Computed values

Task: estimate the PET-OMAD-S (machine-learned potential) result for Au2CdSiTe4 in I-42m, no. 121.
Answer: shear modulus (VRH average) 15.96 GPa, polycrystalline Young's modulus (Hill) 43.62 GPa, C11 68.62 GPa, C12 49.40 GPa, C13 47.72 GPa and C33 65.30 GPa

Task: estimate the GFN1-xTB (tight binding) result for InGa2AlAs4 in R3m, no. 160.
Answer: volume 23.7 Å^3/atom

Task: estimate the evGW0@r2SCAN result for CaZn3SeTe3 in R3m.
Answer: computed direct gap Eg,dir 2.670 eV

Q: What does HSE06 give for phase III potassium nitrate?
A: The computed Eg is 5.03 eV.

Task: estimate the HSE06 result for Ta3Nb3As3Sb2P in C2, no. 5 (at 2 gigapascals).
Answer: computed Eg 0.00 eV

Task: estimate the PBEsol result for Al4BP5 in R3m, no. 160.
Answer: volume 18.7 Å^3/atom

Q: What does PBEsol give for TiV2MoO6 in R3, no. 146 (+2.4% biaxial strain parallel to (11-20)) (remark: without LO-TO splitting)?
A: The ω_max(Γ) is 615 1/cm.

Q: What does r²SCAN give for CoWN2 in P63mc, no. 186 (remark: not the ground state)?
A: The lowest optical phonon frequency at Γ (imaginary shown as negative) is 35.09 1/cm.

Q: What does LDA give for GaAl2P3 in C222, no. 21?
A: The volume is 19.9 Å^3/atom.

Q: What does HISS+SOC give for SrCaPtAu in F-43m, no. 216?
A: The volume is 24.5 Å^3/atom.

Q: What does PBEsol give for YBiOS2 in Ima2?
A: The ΔEf is -1.67 eV per atom.

Task: estimate the SevenNet-l3i5 (machine-learned potential) result for Ga2Al5P4Sb3 in R3m, no. 160 (+3% biaxial strain parallel to (11-20)).
Answer: E(ε) − E(0) 15.42 meV/atom and average in-plane stress (tensile positive) 3.255 GPa

Task: estimate the TM result for lithium platinate in C2/m, no. 12 (remark: doubtful: the cell isn't fully relaxed).
Answer: ΔEf -1.43 eV per atom

Task: estimate the PET-OMAD-S (machine-learned potential) result for La2Al2TeSe3 in Pm, no. 6.
Answer: lowest optical phonon frequency at Γ (imaginary shown as negative) 66.78 1/cm

Q: What does r²SCAN give for Hg4ZnSe2Te3 in Imm2, no. 44 (+4.5% [001]/[010] shear strain)?
A: The lowest optical phonon frequency at Γ (imaginary shown as negative) is 10.69 1/cm.

Task: estimate the r²SCAN result for Fr3AtI2Br3Cl3 in Cm.
Answer: effective mass of electrons 0.86 m₀

Q: What does LDA give for Cr6ZnSi in P4/mmm, no. 123 (remark: doubtful)?
A: The ΔEf is 0.07 eV per atom.

Q: What does rVV10 give for Na2MoBr6 in R-3?
A: The C13 is 10.71 GPa, the C33 is 27.57 GPa, the C44 is 8.13 GPa, the largest local magnetic moment (spin contribution) is 1.662 Bohr magnetons and the Poisson's ratio νH in the Hill approximation is 0.297.

Q: What does PBEsol give for Hf3TiCN3 in Pmm2, no. 25?
A: The shear modulus (VRH average) is 180.7 GPa, the polycrystalline Young's modulus (Hill) is 443.9 GPa, the Poisson's ratio νH in the Hill approximation is 0.228, the speed of sound (longitudinal, polycrystalline) is 6.572 km/s, the vt (polycrystal) is 3.901 km/s and the Debye temperature (elastic) is 575.9 K.

Q: What does HSE06 give for WPtCu in P4/nmm, no. 129?
A: The lowest optical phonon frequency at Γ (imaginary shown as negative) is 52.70 1/cm.

Task: estimate the r²SCAN result for K2Na2STe in P4mm, no. 99.
Answer: volume 30.3 Å^3/atom

Q: What does PBEsol give for In7Sb2 in P-31m, no. 162?
A: The ΔEf is 0.04 eV per atom.

Task: estimate the HSE06 result for Ba2SnPbO6 in C2/m, no. 12 (+2% [100] uniaxial strain, lateral dimensions fixed).
Answer: lowest optical phonon frequency at Γ (imaginary shown as negative) -25.50 1/cm

Task: estimate the PBEsol+DMFT result for PdB2O4 in C2/c (on the lattice of ZnB2O4).
Answer: highest long-lived on-site d-electron moment in the paramagnetic (PM) phase 1.666 Bohr magnetons and largest instantaneous d-shell magnetic moment 1.746 Bohr magnetons